First-principles data

crystal	case	theory	remark	largest depth attained by Br along the inward normal from the uppermost host atom (negative above it) [Å]	distance of closest approach between the projectile and any N atom [Å]	distance of closest approach between the projectile and any Si atom [Å]	max. recoil KE of any Si slab atom [eV]	max. recoil KE of any N slab atom [eV]
rearranged form of bare β-Si3N4(0001)	one impact of a neutral 25 eV Br atom, incident along the normal, aimed at a point 0.1 Å from the highest Si atom, on a line that passes 0.10 Å from Si 0.6 Å below the top and 1.66 Å from N at the top, slab at 0 K	r²SCAN molecular dynamics	one trajectory, not a mean	0.24	2.07	1.61	9.35	4.52